Computed values

When CuZnSe2 (Pmn21) is calculated with DFT (r2SCAN), the volume is 21.4 Å³ per atom.
We ran DFT (r2SCAN) on Dy3GaS6 (Cmc21, no. 36) and found that its mean Bader basin volume (Dy) is 15.8 Å³, its mean Bader basin volume (Ga) is 12.8 Å³ and its mean Bader basin volume (S) is 27.9 Å³.
When La2AuGa (Amm2, no. 38) is calculated with DFT (r2SCAN), the bulk modulus is 57 GPa.
When Ba2ScNpO6 (Fm-3m, no. 225) is calculated with DFT (r2SCAN), the volume is 15.3 Å³ per atom.
We ran r²SCAN+rVV10 on SrCaNiGa (R3m) and found that its unscreened plasma energy of free electrons is 4.23 eV, its least unscreened plasma energy over polarisations is 3.42 eV, its lowest plasmon is 4.77 eV, its width of clear window above plasmon is 0.00 eV, its plasmonic quality −ε1/ε2 at 633 nm is 0.94 and its sunlight absorbed by an opaque piece is 35 %.
When ordered Sr0.5Ca0.5Au (Amm2, no. 38) is calculated with DFT (r2SCAN), the colour CIELAB (L*) is 72, the colour CIELAB (a*) is 14, the colour CIELAB (b*) is 7 and the colour CIELAB (C*) is 16.
When NiAs-type BaO (P63/mmc) is calculated with r²SCAN shifted to the HSE06 gap, the refractive index at 589 nm (across c) is 2.04 and the refractive index at 589 nm (along c) is 2.05. Measurements on BaO (Fm-3m) find a refractive index of 1.98 (at 589.3 nm, 293 K) and a refractive index of 1.9 (300 K, over 400-700 nm).
We ran DFT (r2SCAN) on Sc6Ni2Rh (Immm, no. 71) and found that its permittivity at 633 nm (ε1) is -0.01 and its permittivity at 633 nm (ε2) is 24.